According to RPBE, the neutral oxygen vacancy (VO) (next to 2 Si) in hafnium silicate [Cmmm, no. 65] (vs. pure elements, 24 atoms/cell) (remark: doubtful: it includes the strain energy of another functional's geometry) has a defect formation energy of 5.1 eV.
At the SevenNet-0 (machine-learned potential) level, a neutral V vacancy in a sheet of WVS4 (36-atom cell, from the pure elements) shows a defect formation energy of 4.4 eV.
According to PBEsol, the neutral strontium self-interstitial (Sr_i) in SrSnMoO6 [P312, no. 149] (vs. pure elements, 27 atoms/cell) (remark: doubtful) has a defect formation energy of -2.3 eV.
At the r2SCAN+D4 level, a neutral Cu interstitial in BaSrCd4P4 [C2/m] (30-atom cell, from the pure elements) (remark: doubtful: it includes the strain energy of another functional's geometry) shows a defect formation energy of 1.9 eV.
According to PBEsol, the neutral hydrogen interstitial (H_i) in ScAlCTe [R3m, no. 160] (vs. pure elements, 28 atoms/cell) has a defect formation energy of -0.4 eV.
According to PBEsol, the neutral germanium vacancy (VGe) (site 3 of 7) in ordered Ge0.875Si0.125 [P3m1, no. 156] (32-atom supercell, Si-rich conditions) (remark: doubtful) has a defect formation energy of 2.3 eV.
At the LDA level, a neutral gallium-on-indium antisite (GaIn) (site 1 of 3) in In3Ga2AlN6 [Cm, no. 8] (vs. pure elements, 36 atoms/cell) (remark: doubtful: it includes the strain energy of another functional's geometry) shows a defect formation energy of -1.2 eV.
According to r2SCAN, the neutral nitrogen vacancy (VN) (next to 6 W) in TaW2Mo2N5 [P-6m2, no. 187] (vs. pure elements, 40 atoms/cell) has a defect formation energy of -0.1 eV.